Simulation summary

Ta5GeB2 in I4/mcm was studied in r2SCAN meta-GGA, where its elastic constant C11 equals 485 GPa, its elastic constant C12 equals 129 GPa, its elastic constant C13 equals 148 GPa, its elastic constant C33 equals 426 GPa, its elastic constant C44 equals 183 GPa and its elastic constant C66 equals 151 GPa. Within r2SCAN meta-GGA, In₃TaO₇ in P-1 is found to have an elastic constant C24 of -6.0 GPa, an elastic constant C25 of 6.7 GPa, an elastic constant C26 of -24.5 GPa, an elastic constant C34 of -31.0 GPa, an elastic constant C35 of 26.5 GPa and an elastic constant C36 of 9.9 GPa. Within r2SCAN meta-GGA, FePt₄ in I4/m is found to have an elastic constant C16 of -20.7 GPa. FeSn2V3(PO4)6 in P1 was studied in r²SCAN+U, where its elastic constant C11 equals 98.4 GPa, its elastic constant C12 equals -6.1 GPa, its elastic constant C13 equals 37.6 GPa, its elastic constant C22 equals 98.3 GPa, its elastic constant C23 equals 38.5 GPa and its elastic constant C33 equals 127 GPa. Within r2SCAN meta-GGA, Ca4Pd4Si3 in C2/c is found to have an elastic constant C11 of 134 GPa, an elastic constant C12 of 48.4 GPa, an elastic constant C13 of 66.4 GPa, an elastic constant C22 of 110 GPa, an elastic constant C23 of 58.2 GPa and an elastic constant C33 of 123 GPa. Ba₂GeSbAs in P2₁/m was studied in r²SCAN+rVV10, where its elastic constant C44 equals 15.5 GPa, its elastic constant C55 equals 3.6 GPa, its elastic constant C66 equals 10.5 GPa, its elastic constant C15 equals -2.5 GPa, its elastic constant C25 equals 1.4 GPa and its elastic constant C35 equals 4.4 GPa. Within r²SCAN+U, Mg₂Ni₉O₁₃ in C2/m is found to have an elastic constant C44 of 40.4 GPa, an elastic constant C55 of 67.7 GPa, an elastic constant C66 of 62.1 GPa, an elastic constant C15 of -6.4 GPa, an elastic constant C25 of 0.5 GPa and an elastic constant C35 of -15.5 GPa. Within r²SCAN+rVV10, tin(II) sulfide (SnS) in P2₁2₁2₁ is found to have an elastic constant C11 of 66.5 GPa, an elastic constant C12 of 7.3 GPa, an elastic constant C13 of 10.6 GPa, an elastic constant C22 of 55.7 GPa, an elastic constant C23 of 9.0 GPa and an elastic constant C33 of 37.6 GPa. UP₂O₇ in P1 was studied in r²SCAN+U, where its elastic constant C11 equals 124 GPa, its elastic constant C12 equals 28.7 GPa, its elastic constant C13 equals 26.0 GPa, its elastic constant C22 equals 47.2 GPa, its elastic constant C23 equals 34.6 GPa and its elastic constant C33 equals 57.1 GPa. FeNbF₆ in P-1 was studied in r²SCAN+U, where its elastic constant C45 equals 4.8 GPa, its elastic constant C46 equals -2.3 GPa and its elastic constant C56 equals 12.8 GPa. Ti2NbC in R-3m was studied in r2SCAN meta-GGA, where its elastic constant C11 equals 322 GPa, its elastic constant C12 equals 125 GPa, its elastic constant C13 equals 75.1 GPa, its elastic constant C33 equals 278 GPa, its elastic constant C44 equals 4.8 GPa and its elastic constant C14 equals 19.0 GPa. KMgCl3 in P4/mbm was studied in r2SCAN meta-GGA, where its elastic constant C11 equals 56.4 GPa, its elastic constant C12 equals 19.2 GPa, its elastic constant C13 equals 26.4 GPa, its elastic constant C33 equals 65.3 GPa, its elastic constant C44 equals 21.4 GPa and its elastic constant C66 equals 22.6 GPa. GaPO3S in P1 was studied in r2SCAN meta-GGA, where its elastic constant C24 equals -4.3 GPa, its elastic constant C25 equals 0.3 GPa, its elastic constant C26 equals 1.2 GPa, its elastic constant C34 equals 10.4 GPa, its elastic constant C35 equals 2.8 GPa and its elastic constant C36 equals 3.1 GPa. RbSb₂Se₄ in P-1 was studied in r²SCAN+rVV10, where its elastic constant C45 equals -2.9 GPa, its elastic constant C46 equals 4.8 GPa and its elastic constant C56 equals -2.6 GPa. Within r2SCAN meta-GGA, KSi₂N₃ in Cmc2₁ is found to have an elastic constant C11 of 511 GPa, an elastic constant C12 of 86.0 GPa, an elastic constant C13 of 56.5 GPa, an elastic constant C22 of 385 GPa, an elastic constant C23 of 105 GPa and an elastic constant C33 of 412 GPa. Within r2SCAN meta-GGA, Hf₆NS in R-3 is found to have an elastic constant C15 of 17.8 GPa. Within r2SCAN meta-GGA, Sr3ZnSn3 in C2/m is found to have an elastic constant C46 of 0.3 GPa. Within r2SCAN meta-GGA, MgNiPtAl in F-43m is found to have an elastic constant C11 of 163 GPa, an elastic constant C12 of 148 GPa and an elastic constant C44 of 92.3 GPa. CuCdAlS3 in Cm was studied in r2SCAN meta-GGA, where its elastic constant C11 equals 125 GPa, its elastic constant C12 equals 45.1 GPa, its elastic constant C13 equals 58.2 GPa, its elastic constant C22 equals 122 GPa, its elastic constant C23 equals 57.6 GPa and its elastic constant C33 equals 114 GPa. Within r²SCAN+U, KV₄O₈ in C2/m is found to have an elastic constant C11 of 195 GPa, an elastic constant C12 of 92.5 GPa, an elastic constant C13 of 116 GPa, an elastic constant C22 of 302 GPa, an elastic constant C23 of 97.0 GPa and an elastic constant C33 of 220 GPa. Zr₄N₃ in C2/m was studied in r2SCAN meta-GGA, where its elastic constant C46 equals -1.7 GPa. Within r2SCAN meta-GGA, MgPt3Ga2 in P6/mmm is found to have an elastic constant C11 of 273 GPa, an elastic constant C12 of 97.4 GPa, an elastic constant C13 of 85.4 GPa, an elastic constant C33 of 274 GPa and an elastic constant C44 of 45.5 GPa. Within r2SCAN meta-GGA, Zr₃Ru in P4/mmm is found to have an elastic constant C11 of 238 GPa, an elastic constant C12 of 70.8 GPa, an elastic constant C13 of 80.9 GPa, an elastic constant C33 of 171 GPa, an elastic constant C44 of 59.9 GPa and an elastic constant C66 of 42.9 GPa. Within r2SCAN meta-GGA, Fe₈Si₂B₃ in Pmmn is found to have an elastic constant C11 of 305 GPa, an elastic constant C12 of 139 GPa, an elastic constant C13 of 147 GPa, an elastic constant C22 of 379 GPa, an elastic constant C23 of 130 GPa and an elastic constant C33 of 345 GPa.